First-principles data

BCNi4 in P4/mmm, tetragonal
functional: HSE06
calculated bandgap energy: 0.00 eV

HfN4Nb2Ru in P3m1, trigonal
functional: MS0
volume: 10.9 Å^3/atom

L21 AlCo2Ta, -2.25% biaxial strain in the (001) plane
functional: optB88-vdW
calculated bandgap energy: 0.00 eV

CuPtY2 in Fm-3m, cubic
functional: r²SCAN
calculated bandgap energy: 0.00 eV

BaCa2LiSr in P4/mmm, tetragonal, on the lattice of BaSrCa2Cu
functional: LDA
mean density of states in a window of roughly ±0.2 eV centred on EF: 1.481 states/eV per atom

Mg3O8Ta2 in R-3m, rhombohedral
functional: r²SCAN
CBM effective mass: 0.47 m0

Ta3W5 in Pmm2, orthorhombic
functional: HSE06
volume: 16.8 Å^3/atom

Mg2PtZn in P4/mmm, tetragonal
functional: WC
remark: doubtful
average vF: 10.48 10⁵ m/s

BeSiP2 in I-42d
functional: PET-OMAD-S (machine-learned potential)
bulk elastic modulus: 93 GPa

BaLa2RuY in P4/mmm, tetragonal
functional: HSE06
remark: doubtful: it includes the strain energy of another functional's geometry
ΔHf: -0.17 eV per atom

Cu2Mo in P4/mmm, tetragonal
functional: rev-vdW-DF2
remark: doubtful
average vF: 4.451 10⁵ m/s

ILiNi2O6 in R3, rhombohedral
functional: CAM-B3LYP
calculated bandgap energy: 6.90 eV